SnSiGe4N8 [Pm]
functional: LDA
mixing energy relative to SnGe₂N₄ and SiGe₂N₄ in the P21/m structure: 43.47 meV/atom